Relaxed structures from a DFT study of the aqueous equilibrium [La(C3H2O4)(H2O)8]⁺ + C3H2O4²⁻ ⇌ [La(C3H2O4)2(H2O)7]⁻ + H2O; ligand, in any protonation state: malonate

They can include metastable forms and fragments. Learned potentials proposed many of the starting structures.

A dissolved species (6 C, 16 H, 1 La and 14 O atoms, charge -1, singlet), relaxed in B3LYP-D4 in a continuum of water:
37
pbc="F F F"
La 0.3 -0.467 0.162
O -1.108 -0.203 3.564
C -0.338 0.803 3.683
O 0.878 0.718 4.009
C -0.906 2.176 3.363
C -0.612 2.631 1.923
O -0.149 1.775 1.101
O -0.861 3.819 1.63
H -0.485 2.93 4.045
H -2 2.18 3.485
O 0.399 1.619 -5.952
C 0.343 1.148 -4.791
O 1.355 0.822 -4.1
C -1.06 0.987 -4.171
C -1.086 0.015 -3.006
O -0.919 0.485 -1.837
O -1.243 -1.212 -3.254
H -1.751 0.657 -4.96
H -1.374 1.987 -3.833
O 0.032 -2.19 2.187
O 2.332 0.132 1.76
O -0.809 -2.546 -1.012
O 2.192 -2.332 -0.121
O -2.22 -0.414 1.082
O 2.011 0.471 -1.556
H -1.64 -2.838 -0.609
H -2.668 -1.27 1.008
H 1.706 0.59 -2.5
H 0.875 -2.504 2.545
H 1.913 0.324 2.635
H 1.852 -3.145 -0.527
H 2.891 0.069 -1.603
H 2.954 -0.594 1.921
H 2.617 -2.623 0.701
H -0.337 -1.569 2.873
H -2.025 -0.302 2.046
H -1.06 -2.129 -1.891

A dissolved species (6 C, 14 H, 1 La and 13 O atoms, charge -1, singlet), relaxed in B3LYP-D4 in a continuum of water:
34
pbc="F F F"
La 0.061 0.04 -0.01
O 0.449 0.142 3.899
C 0.379 1.295 4.435
O 0.442 1.51 5.665
C 0.205 2.531 3.522
C 0.111 2.147 2.065
O 1.172 2.014 1.382
O -1.021 1.844 1.574
H -0.705 3.058 3.843
H 1.067 3.193 3.693
O -0.831 -1.8 -2.971
C -0.089 -0.983 -3.605
O 1.158 -1.122 -3.73
C -0.734 0.264 -4.19
C -0.57 1.506 -3.297
O -0.25 1.334 -2.074
O -0.784 2.623 -3.81
H -0.296 0.493 -5.172
H -1.816 0.112 -4.326
O 0.197 -2.55 -0.592
O -1.183 -1.077 2.058
O 2.285 -0.355 -1.351
O 1.882 -0.843 1.744
O -2.307 -0.652 -0.997
H -1.98 -1.107 -1.814
H 1.88 -1.806 1.853
H -0.14 -2.48 -1.525
H -0.694 -0.65 2.805
H 2.847 -1.048 -0.971
H -2.766 -1.335 -0.484
H -1.019 -2.028 2.155
H 2.004 -0.694 -2.237
H 1.503 -0.485 2.583
H -0.458 -3.089 -0.121

A dissolved species (6 C, 12 H, 1 La and 12 O atoms, charge -1, singlet), relaxed in B3LYP-D4 in a continuum of water:
31
pbc="F F F"
La 0.226 0.152 -0.708
O 0.751 -2.137 0.114
C 0.034 -3.135 0.462
O 0.501 -4.253 0.768
C -1.484 -2.93 0.52
C -2.105 -2.47 -0.805
O -3.031 -3.149 -1.299
O -1.65 -1.4 -1.332
H -1.972 -3.849 0.862
H -1.673 -2.13 1.257
O 1.796 0.653 1.267
C 1.364 1.539 2.077
O 1.594 2.769 1.942
C 0.449 1.058 3.187
C -0.931 0.632 2.652
O -1.096 0.572 1.388
O -1.82 0.366 3.487
H 0.301 1.831 3.954
H 0.889 0.172 3.673
O 1.056 2.767 -0.804
O 0.262 0.198 -3.39
O 2.707 -0.108 -1.652
O -1.83 1.705 -1.424
H -0.582 0.439 -3.803
H 1.38 2.924 0.115
H 2.921 0.407 -2.446
H -1.625 2.384 -2.086
H 1.838 2.871 -1.368
H 3.376 0.148 -0.998
H 0.92 0.775 -3.808
H -2.567 1.2 -1.802

A dissolved species (6 C, 18 H, 1 La and 15 O atoms, charge -1, singlet), relaxed in B3LYP-D4 in a continuum of water:
40
pbc="F F F"
La 0.012 0.102 0.18
O -1.555 -1.913 0.189
C -2.323 -2.314 1.121
O -3.155 -1.572 1.709
C -2.193 -3.762 1.559
C -0.999 -4.041 2.493
O -0.937 -5.183 2.998
O -0.138 -3.123 2.694
H -3.107 -4.096 2.07
H -2.05 -4.4 0.672
O 1.911 1.123 -1.238
C 1.904 1.439 -2.471
O 1.546 0.653 -3.388
C 2.318 2.854 -2.833
C 1.228 3.914 -2.58
O 0.147 3.566 -2.001
O 1.479 5.079 -2.957
H 3.189 3.147 -2.224
H 2.611 2.916 -3.89
O -1.27 1.279 -1.828
O 1.5 -2.045 0.774
O 2.249 0.903 1.502
O -2.421 0.883 0.942
O 0.008 2.757 0.625
O -0.241 -0.437 2.77
O 0.445 -1.368 -2.013
H -2.113 1.574 -1.451
H -0.754 2.111 -1.995
H 1.503 -2.58 -0.035
H 0.946 -2.549 1.418
H 2.755 0.156 1.858
H 2.736 1.184 0.706
H -2.43 1.495 1.693
H -2.807 0.024 1.279
H 0.812 3.008 1.105
H 0.118 3.139 -0.279
H -0.294 -1.429 2.81
H -1.102 -0.126 3.088
H -0.372 -1.672 -2.436
H 0.844 -0.696 -2.635

A dissolved species (6 C, 16 H, 1 La and 14 O atoms, charge -1, singlet), relaxed in B3LYP-D4 in a continuum of water:
37
pbc="F F F"
La 0.031 -0.366 -0.659
O 0.968 -0.116 1.68
C 1.45 0.938 2.208
O 0.774 1.964 2.463
C 2.942 0.929 2.546
C 3.729 -0.018 1.641
O 3.799 0.3 0.402
O 4.251 -1.045 2.126
H 3.043 0.622 3.599
H 3.333 1.952 2.451
O -2.47 -0.099 -1.503
C -2.967 -0.463 -0.395
O -2.243 -1.008 0.496
C -4.416 -0.169 -0.094
C -4.614 1.208 0.578
O -5.793 1.514 0.885
O -3.603 1.942 0.78
H -4.83 -0.933 0.58
H -5.007 -0.173 -1.023
O 0.259 0.679 -3.098
O 2.428 -1.419 -1.178
O 1.86 1.602 -0.883
O 0.234 -2.826 0.399
O -0.942 1.909 0.272
O -0.366 -2.291 -2.474
H 1.061 1.224 -3.024
H 0.434 0.061 -3.826
H 3.067 -0.875 -0.649
H 2.714 -1.33 -2.099
H 2.638 1.254 -0.364
H 1.581 2.413 -0.431
H -0.41 -2.958 1.112
H 1.098 -2.993 0.807
H -0.479 2.022 1.135
H -1.914 1.887 0.471
H -1.215 -2.205 -2.936
H -0.424 -3.134 -1.994

A dissolved species (6 C, 14 H, 1 La and 13 O atoms, charge -1, singlet), relaxed in B3LYP-D4 in a continuum of water:
34
pbc="F F F"
La -0.264 -0.397 0.22
O -0.426 -1.47 -2.035
C -1.417 -1.81 -2.764
O -1.306 -2.225 -3.938
C -2.819 -1.72 -2.146
C -3.203 -0.314 -1.668
O -2.447 0.241 -0.801
O -4.237 0.216 -2.129
H -2.824 -2.374 -1.258
H -3.564 -2.087 -2.859
O 0.776 1.469 -1.043
C 1.345 2.604 -1.142
O 1.118 3.425 -2.055
C 2.378 3.003 -0.072
C 2.681 1.887 0.914
O 2.006 1.85 1.993
O 3.547 1.026 0.602
H 1.977 3.884 0.452
H 3.295 3.309 -0.597
O -2.176 -1.035 1.994
O 1.055 -0.582 2.559
O 2.239 -1.235 -0.235
O -0.266 -3.037 0.68
O -0.688 1.85 1.654
H 0.261 2.07 1.83
H -2.897 -0.386 2.025
H -1.868 -1.108 2.911
H 1.724 -1.284 2.548
H 1.563 0.271 2.483
H 2.806 -0.476 0.05
H 2.419 -1.345 -1.181
H 0.498 -3.493 0.293
H -0.27 -3.302 1.613
H -1.02 2.574 1.102

A dissolved species (6 C, 12 H, 1 La and 12 O atoms, charge -1, singlet), relaxed in B3LYP-D4 in a continuum of water:
31
pbc="F F F"
La -0.55 0.457 -0.335
O 0.587 2.562 0.345
C 0.234 3.562 1.059
O 0.889 4.622 1.141
C -1.06 3.43 1.872
C -2.307 3.145 1.025
O -2.293 2.098 0.29
O -3.276 3.927 1.1
H -1.217 4.334 2.471
H -0.93 2.571 2.552
O -0.362 -2.016 -0.931
C -0.05 -2.949 -0.124
O -0.759 -3.288 0.857
C 1.268 -3.685 -0.365
C 2.254 -2.865 -1.197
O 2.592 -3.272 -2.33
O 2.682 -1.777 -0.674
H 1.036 -4.634 -0.871
H 1.716 -3.925 0.611
O -1.55 0.647 -2.761
O -1.841 -0.883 1.538
O 1.354 -0.463 1.225
O 1.585 0.4 -1.888
H 2.161 1.178 -1.827
H -2.518 0.604 -2.835
H -2.807 -0.84 1.472
H 1.927 0.236 1.575
H -1.596 -1.83 1.358
H 2.121 -0.358 -1.542
H 1.927 -1.001 0.604
H -1.217 0.013 -3.416

A dissolved species with 12 outer waters (6 C, 42 H, 1 La and 27 O atoms, charge -1, singlet), relaxed in B3LYP-D4 in a continuum of water:
76
pbc="F F F"
La -0.095 -0.575 -0.034
O -1.437 -2.859 0.198
C -2.182 -3.144 1.192
O -3.259 -2.547 1.442
C -1.754 -4.285 2.113
C -0.248 -4.546 2.12
O 0.2 -5.601 1.618
O 0.489 -3.647 2.654
H -2.092 -4.052 3.132
H -2.289 -5.186 1.777
O 1.558 0.555 -1.712
C 1.477 0.634 -2.983
O 1.236 -0.346 -3.729
C 1.681 2.008 -3.604
C 0.698 3.046 -3.065
O -0.485 2.665 -2.806
O 1.1 4.233 -2.929
H 2.71 2.342 -3.409
H 1.543 1.951 -4.694
O -1.65 0.224 -2.178
O 1.868 -2.186 0.722
O 1.733 0.668 1.514
O -2.665 -0.06 0.451
O -0.623 2.015 -0.025
O -0.348 -1.088 2.554
O 0.389 -2.228 -2.094
H -2.385 0.53 -1.619
H -1.254 1.04 -2.563
H 2.195 -2.789 0.013
H 1.505 -2.779 1.414
H 2.329 -0.041 1.804
H 2.3 1.332 1.07
H -2.71 0.567 1.21
H -3.037 -0.913 0.779
H -0.092 2.675 0.471
H -0.59 2.319 -0.952
H -0.06 -2.024 2.706
H -1.211 -1.012 3.018
H -0.492 -2.535 -2.393
H 0.713 -1.588 -2.792
O 2.858 2.476 -0.254
H 3.25 3.183 -0.819
H 2.388 1.864 -0.873
O 0.011 2.264 3.12
H 0.563 1.556 2.728
H 0.247 3.036 2.564
O -2.872 -0.961 3.776
H -2.953 -0.036 3.454
H -3.204 -1.519 3.043
O 3.644 4.505 -1.968
H 2.751 4.484 -2.394
H 3.691 5.364 -1.523
O -0.721 -5.349 -1.062
H -0.952 -4.431 -0.82
H -0.382 -5.693 -0.212
O 0.96 4.009 1.109
H 1.694 3.541 0.647
H 0.603 4.655 0.449
O -2.42 4.361 -1.809
H -2.881 3.805 -1.163
H -1.747 3.761 -2.218
O 2.468 -3.825 -1.409
H 3.237 -3.545 -1.928
H 1.7 -3.344 -1.805
O 3.005 -4.42 3.444
H 2.101 -4.151 3.146
H 3.324 -3.666 3.962
O -0.069 5.631 -0.867
H 0.385 5.203 -1.633
H -0.995 5.334 -0.996
O -2.432 -2.507 -2.407
H -2.316 -1.546 -2.534
H -2.285 -2.626 -1.444
O -2.601 1.577 2.684
H -1.664 1.868 2.844
H -3.149 2.37 2.774

A dissolved species with 12 outer waters (6 C, 42 H, 1 La and 27 O atoms, charge -1, singlet), relaxed in B3LYP-D4 in a continuum of water:
76
pbc="F F F"
La 0.294 -0.302 -0.828
O -1.234 -2.354 -0.924
C -2.003 -2.869 -0.063
O -3.038 -2.294 0.379
C -1.63 -4.24 0.506
C -0.821 -4.06 1.799
O -1.359 -4.375 2.895
O 0.345 -3.575 1.706
H -2.539 -4.815 0.719
H -1.005 -4.771 -0.223
O 1.974 0.9 -2.348
C 1.954 1.222 -3.577
O 1.93 0.389 -4.515
C 1.959 2.714 -3.918
C 1.522 3.567 -2.733
O 0.311 3.438 -2.353
O 2.356 4.326 -2.183
H 2.976 2.984 -4.237
H 1.281 2.878 -4.768
O -1.15 1.169 -2.55
O 1.734 -2.565 -0.364
O 2.739 0.556 0.213
O -2.125 0.248 0.304
O 0.065 2.149 0.121
O 0.491 -0.803 1.734
O 0.508 -1.564 -3.248
H -1.991 1.503 -2.151
H -0.604 1.992 -2.651
H 1.745 -3.155 -1.156
H 1.193 -3.039 0.321
H 3.326 -0.212 0.429
H 3.032 0.884 -0.656
H -1.956 0.461 1.252
H -2.605 -0.618 0.314
H 0.737 2.397 0.79
H 0.215 2.736 -0.649
H 0.384 -1.765 1.891
H -0.228 -0.347 2.238
H -0.37 -1.462 -3.688
H 1.109 -0.972 -3.768
O -2.58 -1.145 4.656
H -1.798 -1.709 4.864
H -3.106 -1.714 4.044
O 1.536 -3.999 -2.696
H 1.149 -3.159 -3.053
H 2.357 -4.133 -3.192
O -3.291 2.228 -1.193
H -2.821 3.08 -1.048
H -2.962 1.608 -0.501
O -0.442 -2.909 5.002
H -0.694 -3.491 4.239
H 0.396 -2.503 4.735
O -1.908 -0.783 -4.302
H -1.856 -0.531 -5.236
H -1.688 0.037 -3.798
O -3.81 -2.978 2.931
H -3.08 -3.619 3.065
H -3.649 -2.69 2.001
O -1.844 4.653 -1.137
H -1.596 4.952 -0.25
H -1 4.346 -1.543
O 2.38 4.976 0.443
H 3.181 5.513 0.534
H 2.32 4.766 -0.527
O 2.185 2.667 1.891
H 2.377 3.497 1.388
H 2.548 1.921 1.36
O -1.481 0.634 2.918
H -1.885 0.074 3.629
H -0.948 1.353 3.334
O 0.22 2.581 3.823
H -0.167 3.469 3.842
H 0.921 2.623 3.129
O 4.097 -1.763 0.666
H 4.144 -2.018 1.6
H 3.273 -2.193 0.319

A dissolved species with 12 outer waters (6 C, 36 H, 1 La and 24 O atoms, charge -1, singlet), relaxed in B3LYP-D4 in a continuum of water:
67
pbc="F F F"
La -0.425 0.662 -0.224
O -0.044 -1.752 0.304
C -0.74 -2.72 0.753
O -0.237 -3.77 1.212
C -2.263 -2.582 0.736
C -2.823 -1.916 -0.517
O -3.664 -2.554 -1.213
O -2.44 -0.749 -0.81
H -2.724 -3.562 0.896
H -2.523 -1.934 1.59
O 1.135 0.838 1.907
C 0.578 1.429 2.897
O 0.689 2.664 3.096
C -0.329 0.595 3.774
C -1.712 0.423 3.116
O -1.823 0.738 1.886
O -2.641 -0.022 3.819
H -0.461 1.048 4.765
H 0.095 -0.413 3.901
O 0.07 3.26 0.326
O -0.445 0.598 -2.895
O 2.064 0.364 -1.1
O -2.457 2.209 -0.958
H -1.331 0.857 -3.243
H 0.341 3.277 1.267
H 2.435 -0.539 -1.238
H -2.174 3.131 -1.049
H 0.87 3.559 -0.17
H 2.675 0.852 -0.498
H 0.212 1.265 -3.196
H -2.769 1.934 -1.853
O 2.411 3.854 -1.005
H 2.804 4.732 -0.89
H 2.926 3.25 -0.42
O -4.394 -1.166 -3.429
H -4.135 -1.718 -4.182
H -4.122 -1.684 -2.623
O 2.769 -2.228 -1.647
H 1.921 -2.285 -2.154
H 3.477 -2.414 -2.282
O 5.116 0.08 1.724
H 5.604 0.303 2.531
H 4.347 -0.472 2.03
O 0.212 -2.125 -2.6
H 0.016 -1.196 -2.851
H -0.031 -2.149 -1.656
O 2.518 -3.517 0.862
H 2.618 -3.138 -0.038
H 1.544 -3.646 0.973
O -3.057 1.191 -3.443
H -3.388 1.72 -4.184
H -3.567 0.336 -3.46
O 2.884 -1.283 2.453
H 2.177 -0.639 2.231
H 2.73 -2.072 1.877
O -1.159 3.929 4.679
H -1.099 4.861 4.425
H -0.482 3.474 4.12
O 1.867 2.114 -3.208
H 2.066 1.401 -2.557
H 1.981 2.915 -2.659
O 3.347 1.934 0.727
H 2.557 1.666 1.259
H 4.089 1.391 1.086
O -4.43 -5.123 -0.71
H -5.108 -5.301 -1.378
H -4.15 -4.189 -0.879

A dissolved species with 12 outer waters (6 C, 36 H, 1 La and 24 O atoms, charge -1, singlet), relaxed in B3LYP-D4 in a continuum of water:
67
pbc="F F F"
La -0.141 -0.032 -0.593
O 0.048 -2.287 0.56
C -0.793 -3.224 0.763
O -0.473 -4.396 1.074
C -2.28 -2.898 0.64
C -2.715 -2.394 -0.737
O -3.802 -2.814 -1.207
O -1.976 -1.555 -1.334
H -2.882 -3.768 0.924
H -2.496 -2.078 1.346
O 1.484 0.501 1.438
C 1.04 1.439 2.179
O 1.251 2.657 1.946
C 0.14 1.031 3.327
C -1.222 0.529 2.828
O -1.423 0.464 1.575
O -2.08 0.217 3.685
H -0.032 1.867 4.019
H 0.605 0.209 3.892
O 0.924 2.48 -0.821
O -0.154 -0.122 -3.216
O 2.197 -0.838 -1.508
O -2.204 1.452 -1.38
H -0.979 0.178 -3.656
H 1.177 2.669 0.114
H 2.322 -0.497 -2.42
H -2.016 2.418 -1.342
H 1.771 2.511 -1.326
H 2.878 -0.361 -0.978
H 0.619 0.26 -3.679
H -2.445 1.242 -2.313
O -1.527 0.271 6.354
H -1.348 1.193 6.586
H -1.701 0.287 5.378
O 4.972 -1.539 1.165
H 5.398 -1.432 2.029
H 4.097 -1.967 1.359
O 3.395 2.322 -2.026
H 3.745 1.772 -1.282
H 3.977 3.093 -2.096
O 3.837 0.711 0.115
H 3.01 0.749 0.658
H 4.369 -0.024 0.507
O -4.471 -1.49 -3.484
H -4.471 -2.148 -4.195
H -4.21 -1.993 -2.664
O 2.02 -5.381 1.424
H 1.98 -5.905 2.238
H 1.096 -5.037 1.292
O 2.568 -2.667 1.699
H 2.562 -3.65 1.684
H 1.713 -2.437 1.266
O 2.402 0.628 -3.914
H 2.996 0.426 -4.652
H 2.851 1.321 -3.374
O -2.735 0.553 -3.915
H -3.096 1.113 -4.619
H -3.375 -0.201 -3.803
O -1.076 4.258 1.844
H -0.264 3.722 1.963
H -1.221 4.251 0.875
O -4.021 0.608 0.588
H -3.217 0.439 1.127
H -3.609 0.95 -0.233
O -1.288 4.007 -0.994
H -0.389 3.6 -1.066
H -1.308 4.739 -1.629
